crystal, space group, method, remark, result
orthorhombic CaPtZn₂, No. 62, DFT (r2SCAN), -, lightness (L*) 78; a* value 4; color parameter b* 7; C* value in CIELAB color space 8
orthorhombic Sc₂ZrNiCu₂Ga₃, No. 38, DFT (r2SCAN), -, ratio of absorption cross-section to particle volume for a small sphere suspended in water at wavelengths of 400 to 700 nm 14 μm²/μm³; ratio of absorption cross-section to particle volume for a small sphere suspended in water at wavelengths of 700 to 1350 nm 4.5 μm²/μm³
monoclinic BaCaTe₂, No. 12, r²SCAN+rVV10, -, minimum Ca–Te interatomic distance 3.22 Å; minimum Ba–Te interatomic distance 3.38 Å
HfNbIn2, P4/mmm, DFT (r2SCAN), -, 5p orbital population per In atom (occupied states) 2.2; occupied In 5p band centre relative to EF -3.38 eV
monoclinic KSbBr₄, No. 15, r²SCAN+rVV10, -, energy separation ΔE to the next valence band 0.12 eV
monoclinic TlSr₂PuBr₈, No. 10, hybrid DFT (HSE06), -, calculated energy gap 2.86 eV
tetragonal Ti₂Fe₂CoRhGa₂, No. 115, DFT (r2SCAN), -, largest sphere-integrated spin magnetic moment 0.76 μB
triclinic Cu₇Ag₂Au₂, No. 2, DFT (r2SCAN), -, DOS at EF 0.28 per eV per atom
monoclinic C₈H₄Cu₃N₇, No. 15, r²SCAN+rVV10, -, calculated energy gap 1.89 eV
monoclinic Tl₂UO₂Cl₄, No. 12, hybrid DFT (HSE06), -, calculated smallest valence-to-conduction band separation at the same k-point 3.53 eV; calculated band gap including spin-orbit coupling 3.19 eV; calculated Eg^dir (with SOC) 3.23 eV
TiCuAuAl, F-43m, DFT (r2SCAN), -, mean Bader basin volume V_Bader of Ti 10.1 Å^3; mean Bader basin volume V_Bader of Cu 16.0 Å^3; mean Bader basin volume V_Bader of Au 25.6 Å^3; mean Bader basin volume V_Bader of Al 8.4 Å^3
orthorhombic Y₂ZnSb, No. 38, r²SCAN+rVV10, -, total DOS at the Fermi energy calculated with SOC 0.62 per eV per atom
tetragonal EuCu₂Ge₂, No. 139, DFT (r2SCAN), -, volume scaling exponent of the magnetic moment 0.05; modulus of hydrostatic compression 89.2 GPa
Ni₂CrO₂(BO₃) ludwigite, -, hybrid DFT (HSE06), -, calculated energy gap 4.47 eV
orthorhombic SrCoAl₄, No. 51, DFT (r2SCAN), -, B0 63 GPa
hexagonal ZrBe₂, No. 191, DFT (r2SCAN), -, Be quadrupolar coupling magnitude 0.544 MHz; max. NQR freq. (Be) 0.272 MHz
AgAu4Sn, C2/m, DFT (r2SCAN), -, 4d orbital population per Ag atom (occupied states) 9.9; occupied Ag 4d band centre relative to EF -4.76 eV; 5d orbital population per Au atom (occupied states) 9.7; occupied Au 5d band centre relative to EF -4.53 eV; 5s orbital population per Sn atom (occupied states) 1.7; occupied Sn 5s band centre relative to EF -7.33 eV
orthorhombic NaTl₂SnBr₅, No. 36, r²SCAN+rVV10, -, mean Bader basin volume V_Bader of Na 9.9 Å^3; mean Bader basin volume V_Bader of Tl 32.5 Å^3; mean Bader basin volume V_Bader of Sn 26.3 Å^3; mean Bader basin volume V_Bader of Br 38.5 Å^3
monoclinic In₃UBr₂Cl₆, No. 12, r²SCAN+U, -, E above hull 96 meV per atom; density 4.09 g/cc
hexagonal YRhIn, No. 189, DFT (r2SCAN), "metallic, and in good metals electrons carry most of the heat", bulk-to-shear modulus ratio 3.40; vl 4.29 km/s; speed of sound (transverse waves) 1.97 km/s; average acoustic velocity 2.22 km/s; θD 239 K; minimum phonon thermal conductivity 0.60 W/(m K)
cubic ScMgZrAl, No. 216, DFT (r2SCAN), -, minimum Mg–Zr interatomic distance 2.98 Å; minimum Sc–Mg interatomic distance 2.98 Å; minimum Zr–Al interatomic distance 2.98 Å
Mn2Pd5Zn, Pbam, DFT (r2SCAN), -, E_f -0.50 eV atom⁻¹
hexagonal Y₃BeCrS₇, No. 173, DFT (r2SCAN), -, average Y Bader charge 2.04 e; average Be Bader charge 1.68 e; average Cr Bader charge 1.36 e; average S Bader charge -1.31 e
tetragonal Ba₂GaAl₇, No. 115, DFT (r2SCAN), -, 5p orbital population per Ba atom (occupied states) 5.9; occupied Ba 5p band centre relative to EF -13.65 eV; 4s orbital population per Ga atom (occupied states) 1.2; occupied Ga 4s band centre relative to EF -6.32 eV; 4p orbital population per Ga atom (occupied states) 2.3; occupied Ga 4p band centre relative to EF -3.09 eV